Compound, Symmetry, Case, Method, Remark, Result
NaMgAsO4, "I-4, tetragonal", -, HSE, -, calculated lowest direct band-gap energy E_dir 5.968 eV
Hf2ZrTiO8, C2/m, +1.5% biaxial strain in the (001) plane, evGW0@r²SCAN, -, calculated band gap 4.71 eV
In5GaP4Sb2, "Cm, monoclinic", (001) in-plane biaxial strain of +0.8%, r²SCAN, -, maximum distance from Ga to its first-shell neighbors 2.644 Å; ε_zz (z normal to the (001) plane) -0.660 %
CrRuFe2, P4/mmm, "+2.4% uniaxial strain along [110], other dimensions held", GGA-PBEsol, doubtful, avg. NN distance r_NN 2.509 Å; minimum distance from Fe to its nearest neighbors 2.509 Å; maximum distance from Fe to its first-shell neighbors 2.569 Å
SrMoS4, I41/amd, +4.5% biaxial strain in the (001) plane, HSE, -, calculated lowest direct band-gap energy E_dir 2.099 eV; hole conductivity effective mass (directional harmonic mean) 1.918 m_0; strain energy E_s 10.88 meV/atom; average in-plane stress (tensile positive) 1.213 GPa
MgNb2S4, "Imm2, orthorhombic", under 4 GPa pressure, B3PW91, -, calculated band gap 1.10 eV
Mo5Al2C3, R-3m, on the lattice of V5Al2C3, r²SCAN, -, DOS near E_F (about ±0.2 eV) 0.600 states/eV per atom
BaReF6, "R-3, rhombohedral", -, GGA-PBEsol, -, ρ 3.930 g/cm3; avg. NN distance r_NN 2.031 Å; lattice parameter a 6.394 Å; unit cell dimension c 15.66 Å; average nearest-neighbor distance at the 6-coordinate Ba site 2.567 Å
Sr2RhZn, R3m, -, TM, doubtful: it includes the strain energy of another functional's geometry, E_form -0.22 eV atom⁻¹
B4N2PAs, "Cm, monoclinic", -, GGA-PBEsol, -, Hill shear modulus 152.7 GPa; VRH-averaged elastic modulus E 367.1 GPa; isotropic Poisson ratio (VRH) 0.202; Vickers hardness H_V from an empirical formula 23.05 GPa; longitudinal wave speed c_L in a polycrystal 10.10 km s⁻¹; transverse wave speed c_T in a polycrystalline solid 6.169 km s⁻¹
SnGe12Si3, "Pm, monoclinic", -, GFN1-xTB (tight binding), doubtful: the gap is so narrow that the bands may be crossed or inverted, calculated band gap 0.09 eV
Pb3HgSe2Te2, Amm2, -, GAM, doubtful: it includes the strain energy of another functional's geometry, E_form -0.21 eV atom⁻¹
Ba4SnBr10, "I4/m, tetragonal", -, AM05, -, V/N 35.6 Å³/atom
TiPt2SSe5, "P3m1, trigonal", (0001) in-plane biaxial strain of +3%, LDA, -, calculated band gap 0.00 eV
TiSiC2, "P6_3mc, hexagonal", -, SCAN, -, V/N 11.7 Å³/atom
Ta2MoO8, "Cmm2, orthorhombic", (100) in-plane biaxial strain of +1.6%, SevenNet-l3i5 (machine-learned potential), -, V/N 14.6 Å³/atom